First-principles data

Li₇Ge₃OsO₁₂ in No. 5; DFT-r2SCAN; formation enthalpy -1.97 eV/atom
Cu-Be compound CuBe₃ in No. 160; DFT-PBE; formation enthalpy -0.11 eV/atom
rhodium tin germanide Rh₃Sn₂Ge₂ in No. 199; DFT-r2SCAN; formation enthalpy -0.25 eV/atom
thallium silver gold chloride Tl₂AgAuCl₄ in No. 69; DFT-r2SCAN; formation enthalpy -0.82 eV/atom
calcium cobalt phosphide CaCo₂P₂ in No. 139; DFT-r2SCAN; formation enthalpy -0.86 eV/atom
beryllium dichloride in No. 205; r²SCAN0; formation enthalpy -1.66 eV/atom [measured: BeCl2 (phase not stated): formation enthalpy -511.7 kJ/mol (298 K)]
Mg2HgF6 in Pbcn; DFT-r2SCAN; formation enthalpy -3.07 eV/atom
tungsten rhenium boride WRe₂B in No. 63; DFT-r2SCAN; formation enthalpy -0.25 eV/atom
Cs₁₈Cu₇O₈Te₅ in No. 1; DFT-r2SCAN; formation enthalpy -1.13 eV/atom
LiAgGa2S4 in I-4; DFT-PBE; formation enthalpy -0.78 eV/atom
neptunium aluminum boride NpAlB₄ in No. 55; DFT-r2SCAN; formation enthalpy -0.47 eV/atom
gold rhenium chloride Au₂ReCl₆ in No. 14; r²SCAN+rVV10; formation enthalpy -0.56 eV/atom